ZnCdHg4S2Se4 in Cm by hybrid DFT (HSE06) -> calculated bandgap energy 0.67 eV
Sn2PbCdSe4 in Cmmm by vdW-DF-cx -> calculated bandgap energy 0.00 eV
neptunium monosulfide in Fm-3m by HSE06+SOC -> calculated bandgap energy 0.00 eV
Zr4HfAlN6 in C2/m, +1% equibiaxial strain in (001), other strain components zero by HISS -> calculated bandgap energy 0.00 eV
LaRh2O6 in P-31m, -1.2% equibiaxial strain in (10-10) by hybrid DFT (HSE06) -> calculated bandgap energy 0.00 eV
Ta2P in I4/mcm by vdW-DF3-opt2 -> calculated bandgap energy 0.00 eV
Zr2TiS2Se4 in P3m1, -2% biaxial strain in the (0001) plane by HSE06+D3(BJ) (remark: doubtful) -> calculated bandgap energy 0.24 eV
ditantalum nitride in P-31m, -1.5% equibiaxial strain in (0001) by hybrid DFT (HSE06) -> calculated bandgap energy 0.00 eV; vs measured: unstrained Ta2N (phase not stated): band gap = 0 eV (metallic, no gap)
BaTa7O9 in P4/mmm by DFT (PBEsol) -> calculated bandgap energy 0.00 eV
ordered In0.5Al1.5S0.5Te2.5 in Cm, under an applied pressure of 4.5 GPa by DD-r2SCANH -> calculated bandgap energy 1.23 eV
dicalcium nitride in R-3m by HSE06+D3(BJ) -> calculated bandgap energy 0.00 eV
NbPtAg3Pd in P1 by DFT-LDA -> calculated bandgap energy 0.00 eV
NaBaCdAs in P4/nmm by hybrid DFT (HSE06) -> calculated bandgap energy 0.00 eV
wolframite-type ScTaO4 in P2/c, -2.4% uniaxial strain along [010] by M06-HF -> calculated bandgap energy 12.85 eV
Au2Cu in Cmcm, +2% equibiaxial strain in (001) by DFT (PBEsol) -> calculated bandgap energy 0.00 eV
ZrCu4Cd in F-43m, on the lattice of ZrCu4Zn by HSE12 -> calculated bandgap energy 0.00 eV
lutetium chloride in P6_3/m, lattice fixed to that of LuBr3 by r2SCAN+D3(BJ) -> calculated bandgap energy 4.59 eV
FeCoPd6 in P4/mmm, -2.25% biaxial strain in the (001) plane, other dimensions held by HSE03 -> calculated bandgap energy 0.00 eV
Al4GaN4As in I-4m2 by hybrid DFT (HSE06) -> calculated bandgap energy 0.00 eV
monoclinic gallium(III) sulfide in Cc, shear strain of +1.12% between the [001] and [010] directions by DFT (PBEsol) -> calculated bandgap energy 1.64 eV; vs measured: unstrained Ga2S3 (Cc): band gap = 2.8 eV
Cd3Be5S4Se4 in P3m1 by DFT (PBEsol) -> calculated bandgap energy 0.73 eV
VNb2TiN4 in P3m1 by DFT (PBEsol) -> calculated bandgap energy 0.00 eV
Pb3HgTe4 in P-43m by MVS -> calculated bandgap energy 0.37 eV
lutetium(III) selenide in R-3, lattice fixed to that of Sc2Se3 by hybrid DFT (HSE06) -> calculated bandgap energy 2.13 eV
RhCo5 in C2/m by DFT (r2SCAN) -> calculated bandgap energy 0.00 eV
WAlO4 in Cmmm, +0.75% equibiaxial strain in (001) by hybrid DFT (HSE06) -> calculated bandgap energy 0.00 eV
Ni3Ag2In in C2 by DFT (r2SCAN) -> calculated bandgap energy 0.00 eV
MnCo4Ga3 in Pmmm, +0.8% biaxial strain in the (100) plane by DFT (PBEsol) -> calculated bandgap energy 0.00 eV
LiAg2TaSe4 in I-4, uniaxially strained by -4.5% along [100], zero transverse strain by DFT-LDA -> calculated bandgap energy 1.02 eV
alpha-tin selenide in Pnma, shear strain of +3.38% between the [010] and [001] directions by GLLB-SC -> calculated bandgap energy 1.22 eV; vs measured: SnSe (Pnma): band gap = 0.92 eV (single crystal, grown by chemical vapour transport)
HfFe5 in F-43m by hybrid DFT (HSE06) -> calculated bandgap energy 0.00 eV
PdNiGe2 in P2_1/m, uniaxially strained by -3.6% along [001] by rSCAN -> calculated bandgap energy 0.00 eV